Simulation summary

gaseous V(OiPr) (name: isopropoxovanadium) was studied in B2GP-PLYP-D3(BJ)//ωB97X-D3(BJ) (remark: not checked against measurements), where its vertical ionization energy equals 6.46 eV, its adiabatic ionization energy equals 6.21 eV, its vertical electron affinity equals 0.60 eV, its adiabatic electron affinity equals 0.72 eV and its anion vertical detachment energy equals 0.75 eV. Within r²SCAN, an As-on-O substitution (AsO) in monoclinic hafnium dioxide [P2_1/c, #14] (O site type: 3 × Hf at mean 2.08 Å, spin polarization 1 μB at q = 0 and 0 μB at q = -1) (remark: one charge is never the lowest (negative U); this method missed its lab check) is found to have a transition level above valence band (0/-1) of 2.74 eV and a transition level below conduction band (0/-1) of 1.84 eV. Within RPBE//r2SCAN+rVV10, the reaction LaCl2* + F* + HCl(g) → LaCl3* + HF(g) at a top La atom (originally bonded to 9 F) on LaF3(0001) (1.33 nm² slab cell) (remark: not checked against measurements) is found to have a reaction energy of the ligand's uptake of 0.10 eV. An As-on-O substitution (AsO) in cubic perovskite strontium titanium oxide was studied in HSE, where its distance from the As atom to its nearest neighbour, O (charge +5) equals 1.86 Å, its displacement of the As atom from the lattice site (charge +5) equals 0.70 Å, its distance from the As atom to its nearest neighbour, O (charge +3) equals 1.81 Å, its displacement of the As atom from the lattice site (charge +3) equals 0.82 Å, its distance from the As atom to its nearest neighbour, O (charge +1) equals 1.91 Å and its displacement of the As atom from the lattice site (charge +1) equals 0.15 Å. A Ga atom (bonded to 4 O; 3.83 Å from the defect) at interstitial H (charge +1; as a hydroxyl; nearest metals In at 2.5 Å, Zn at 2.6 Å, Zn at 2.8 Å, Ga at 2.9 Å and Zn at 3.2 Å) in low-density amorphous InGaZnO4 (5.53 g/cm³) was studied in HSE06 on r2SCAN geometries (remark: such values missed their lab check; a learned potential made the glass), where its quadrupole coupling C_Q of ⁷¹Ga equals -4.9 MHz. Within transition-state theory with Eckart tunneling on PW6B95-D3(BJ)//ωB97X-D3(BJ), the gas-phase protolysis Ru(C2H5)Cp(CO)2 + CH3CH(CH3)OH → Ru(CH3CH(CH3)O)Cp(CO)2 + C2H6 (remark: the same calculation in ωB97M-V missed its lab check on rates) is found to have a log10 of the rate constant in cm³ molecule⁻¹ s⁻¹ (100 °C, high-pressure limit) of -44.9, a log10 of the rate constant in cm³ molecule⁻¹ s⁻¹ (200 °C, high-pressure limit) of -38.9, a log10 of the rate constant in cm³ molecule⁻¹ s⁻¹ (300 °C, high-pressure limit) of -34.9 and a log10 of the rate constant in cm³ molecule⁻¹ s⁻¹ (400 °C, high-pressure limit) of -32.0. Within harmonic transition-state theory on r2SCAN+rVV10//rev-vdW-DF2, the elementary step CCH2CH2C* + O* → CCH2CHC* + OH* on Ru(0001) (remark: the same calculation in rev-vdW-DF2 missed its lab check on barriers) is found to have a log10 of the forward rate constant in s⁻¹ (200 °C, per site at unit coverages) of -3.2, a log10 of the forward rate constant in s⁻¹ (300 °C, per site at unit coverages) of -0.4, a log10 of the forward rate constant in s⁻¹ (400 °C, per site at unit coverages) of 1.5 and a log10 of the backward rate constant in s⁻¹ (300 °C, per site at unit coverages) of 3.5. gaseous Mo(PH3) (name: (phosphine)molybdenum) was studied in PBE0-D3(BJ)//ωB97X-D3(BJ) (remark: not checked against measurements; a species has a lower, rearranged form; the ion is at best metastable), where its adiabatic electron affinity equals 0.22 eV. a single Pt adatom on suspended single-layer 1H-MoS2 containing one S vacancy in its upper face, at 6% biaxial tension was studied in r2SCAN+rVV10 (remark: this method missed its lab check), where its binding energy (at its deepest site, against the free atom, positive if bound) equals 6.24 eV, its energy relative to the free atom (at the transition state for passing through) equals -4.27 eV, its energy relative to bulk Pt (at its deepest site) equals -0.13 eV and its energy relative to bulk Pt (at the transition state for passing through) equals 1.84 eV. the gas-phase reaction TiCp(OMe)3 + NH3 → TiCp(NH2)(OMe)2 + MeOH was studied in ωB97M(2)//PBE0-D3(BJ) (remark: not checked against measurements; the barrier from the reactants' complex may be much higher), where its activation enthalpy at 298 K (one step, from separated reactants) equals 65.6 kJ/mol. a single gas-phase pair of neutral Nb and Pt atoms (lowest electronic state found, interaction energy divided by the bare nuclear Coulomb repulsion) was studied in scalar-relativistic r2SCAN (remark: not checked against measurements; lacks spin-orbit coupling, which matters here), where its screening function (1.1 Å apart) equals 0.00351, its screening function (1.2 Å apart) equals 0.00234, its screening function (1.3 Å apart) equals 0.00152, its screening function (1.4 Å apart) equals 0.000954, its screening function (1.5 Å apart) equals 0.000558 and its screening function (1.6 Å apart) equals 0.000286. Within HSE06-D3(BJ) on r2SCAN+rVV10 geometries, a bilayer of H-MoSTe (Te-Mo-S from the bottom) on MoSe2 in AbA AcA stacking (atomic planes listed from the bottom, A/B/C for anions, layers strained to share one in-plane unit cell) (remark: not checked against measurements) is found to have an electrostatic potential step (vacuum above minus below) of -1536.1 mV. A complex of In at a substitutional site and B at a substitutional site (InSi–BSi) in silicon (spin state with total moment 1 μB for defect charge -1 and 0 μB for defect charge -2) was studied in HSE06 + one-dimensional multiphonon theory (remark: the pair isn't bound at some charges; from an extrapolated curve; other routes probably dominate; such values missed their lab check badly, and real capture can be far faster), where its direct multiphonon capture cross-section at 300 K (hole capture at charge -2) equals 3.1e-18 cm², its direct multiphonon capture cross-section at 150 K (hole capture at charge -2) equals 3.5e-19 cm², its direct multiphonon capture cross-section at 450 K (hole capture at charge -2) equals 1.9e-17 cm², its direct multiphonon capture coefficient at 300 K (hole capture at charge -2) equals 4.8e-11 cm³/s and its activation energy of the capture cross-section near 300 K (hole capture at charge -2) equals 0.11 eV. CF3COOH adsorbed on an amorphous Si3N4 surface carrying 4.3 NH2 and 4.3 NH groups per nm² (adsorbed as the whole molecule, 0.86 per square nanometre) was studied in ωB97M-V//r2SCAN+rVV10 (remark: not checked against measurements; one small patch, and a learned potential made the glass; the surface is metastable, as it has a lower form; at best metastable, as a reacted form is lower in r2SCAN+rVV10), where its adsorption energy (negative if bound) equals -0.95 eV. Within r2SCAN with half a core hole, an O atom (of a hydroxyl; neighbours Zn at 1.98 Å (which has 4 O), Zn at 2.05 Å (4 O), Zn at 2.06 Å (4 O); H at 0.989 Å; 0.99 Å from the defect) at interstitial H (charge +1; as a hydroxyl; nearest metals Zn at 2.3 Å, Zn at 2.4 Å, Zn at 2.8 Å, In at 2.9 Å and Zn at 2.9 Å) in amorphous In-Ga-Zn oxide (In:Ga:Zn = 4:2:3) (remark: such values missed their lab check; a learned potential made the glass) is found to have a shift of the onset of the O K-edge absorption (relative to the same atom without the defect) of 1.58 eV and a shift of the centroid of the O K-edge absorption (relative to the same atom without the defect) of 1.22 eV. Hdmap adsorbed on Ni-terminated δ-Ni2Si(100) (axes b < a < c) (Hdmap: 1-dimethylamino-2-propanol) was studied in detailed balance with unit sticking on r2SCAN+rVV10//rev-vdW-DF2 (remark: the same calculation in rev-vdW-DF2 missed its lab check on binding energies), where its log10 of the desorption rate constant in s⁻¹ (200 °C) equals -2.7, its log10 of the desorption rate constant in s⁻¹ (300 °C) equals 1.0 and its log10 of the desorption rate constant in s⁻¹ (400 °C) equals 3.5. adsorbed CH3C(O)2CHC(CH3)O on Mo(111) was studied in rev-vdW-DF2, where its shortest bond from adsorbate C to surface Mo equals 2.38 Å, its shortest bond from adsorbate H to surface Mo equals 2.14 Å, its shortest bond from adsorbate O to surface Mo equals 1.93 Å, its C-H bond length within the adsorbate equals 1.15 Å, its longest C-C bond length within the adsorbate equals 1.54 Å and its longest C-O bond length within the adsorbate equals 1.44 Å. Within r2SCAN+rVV10, the coincidence interface of Pnma NiSi(010) with two sheets of graphene (4 surface cells on 21 of graphene, rotated 12.6°, with graphene strained by 2.4% and 1%) (remark: the same calculation in r2SCAN missed its lab check; an idealized interface; a lower structure may exist) is found to have a work of adhesion of 0.42 J/m² and a work of separation (each face keeping its interfacial atoms) of 0.41 J/m². a threefold-coordinated C atom with one dangling bond and three Si neighbours, near the interface between Al2O3 and 4H-SiC(0001) (interface 2 (Al2O3 on the carbon face, (000-1), of 4H-SiC), 1.0 Å into the 4H-SiC) was studied in HISS (remark: one site in one model; one charge is only metastable; the same calculation in HSE06 failed its lab check), where its transition level above valence band of 4H-SiC (+1/0) equals -0.15 eV. Interstitial S in IrAl [Pm-3m] (under 1 bar of S2, if no compound forms) was studied in r2SCAN+rVV10 on rescaled r2SCAN geometries (remark: not checked against measurements; the real crystal is probably full of vacancies, unlike this ideal one; the small cell strains the interstitial, raising its energy), where its log10 of the solubility in S atoms per host atom (100 °C) equals -88.3, its log10 of the solubility in S atoms per host atom (400 °C) equals -50.9 and its log10 of the solubility in S atoms per host atom (800 °C) equals -33.5. Within optB88-vdW//r2SCAN+rVV10, tricarbonyl(trimethylenemethane)ruthenium adsorbed on a full inhibitor layer of acetic acid (bound by AcOH → C2H3O2* + H*; 3.2 per nm²), less one molecule per cell, on bare TiSi2 (C54) (001) (in-plane cell area 1.57 nm²) (remark: not checked against measurements; its electronic state is in doubt; the slab has a lower form) is found to have a molecular adsorption energy (negative if bound) of -0.85 eV. The reaction Si-C + NH3 → Si-NH2 + H-C of one molecule with one Si-C bond in hydrogenated amorphous silicon carbonitride (a-SiCN:H, 21 at.% H, Si46N32C26H28 cell) (at one 1.91 Å bond picked as typical, with the attacked Si bonded to 2 N and 2 C, and the leaving C to 4 Si at angles of 98°, 118° and 137° to the bond, in the product) was studied in r2SCAN+rVV10 (remark: the glass is a bond-switching model; other bonds change too), where its Bader charge of the attacked Si equals 2.87 e, its Bader charge of the leaving C equals -2.10 e, its Bader charge of the molecule's N equals -1.63 e and its Bader charge of the transferred H equals -0.02 e. The reaction O-[C5H13O2Si]* + Hf(NMe2)4 → O-Hf(NMe2)3* + [C5H13O2Si]NMe2 (Hf(NMe2)4 = tetrakis(dimethylamido)hafnium) at a full inhibitor layer of trimethoxy(propyl)silane (bound by Si(nPr)(OMe)3 + H* → SiC5H13O2* + CH4O; 2.8 per nm²), less one molecule per cell, on amorphous SiO2 with 4.1 OH/nm² (in-plane cell area 1.45 nm²) was studied in rev-vdW-DF2//r2SCAN+rVV10 (remark: not checked against measurements; one patch of a glass that a learned potential made; the slab has a lower form), where its reaction energy (from the separated reactants to the adsorbed products) equals 0.20 eV and its reaction energy (from the separated reactants to the separated products) equals -0.51 eV. Within ωB97M-V/SMD//B3LYP-D4, the aqueous cleavage of the Si-H bond of SiH3-H by HF (3 further explicit waters, etchant at 1 mol/L, associative path) (remark: this method missed its lab check) is found to have a gas-phase electronic part of the Gibbs energy barrier at 25 °C of 92.7 kJ/mol, a continuum solvation part of the Gibbs energy barrier at 25 °C of -56.6 kJ/mol, a zero-point part of the Gibbs energy barrier at 25 °C of 8.4 kJ/mol, a thermal enthalpy part of the Gibbs energy barrier at 25 °C of -1.0 kJ/mol and an entropic (-TΔS) part of the Gibbs energy barrier at 25 °C of 40.0 kJ/mol.